GGA-PBE gives a neutral missing tin atom (site 3 of 3) in Sn₃GeO₈ [#47] (24-atom supercell, elemental reference states) (remark: doubtful: it includes the strain energy of another functional's geometry) a defect formation energy of 11.7 eV.